DFT results

PET-OMAD-S (machine-learned potential) gives Li₄BaSb₂ (space group R3̄m) (remark: doubtful) an average κL at 300 K of 2.621 W/mK, a lattice thermal conductivity κ⊥ (normal to c) at 300 K of 2.940 W/mK, a lattice thermal conductivity in the c direction at 300 K of 1.985 W/mK and a Tr(κL)/3 at 300 K with zero isotopic mass variance of 2.646 W/mK. PET-OMAD-S (machine-learned potential) gives Mg3BN3 (space group P4/mmm) (+1.2% shear strain between [110] and [001]) an average κL at 300 K of 14.56 W/mK, a lattice thermal conductivity κ⊥ (normal to c) at 300 K of 16.35 W/mK, a lattice thermal conductivity in the c direction at 300 K of 10.98 W/mK and a Tr(κL)/3 at 300 K with zero isotopic mass variance of 15.14 W/mK. PET-OMat-S (machine-learned potential) gives MgCd₂S₃ (space group Immm) (+4.5% shear strain between [010] and [001]) an average κL at 300 K of 1.807 W/mK and a Tr(κL)/3 at 300 K with zero isotopic mass variance of 1.812 W/mK. In experiments on GaN (P63mc), the thermal conductivity is 2.2 W/(cm K) (n-type), the thermal conductivity is 2 W/(cm K) (single crystal, 1e+18 carriers per cm³, in the basal plane, 298 K, n-type, laser flash) and the thermal conductivity is 200 W/(m K) (along c). DFT-PBEsol predicts that wurtzite gallium(III) nitride (space group P6₃mc) has an average κL at 300 K of 224.7 W/mK, a lattice thermal conductivity κ⊥ (normal to c) at 300 K of 226.1 W/mK, a lattice thermal conductivity in the c direction at 300 K of 222.0 W/mK and a Tr(κL)/3 at 300 K with zero isotopic mass variance of 304.1 W/mK.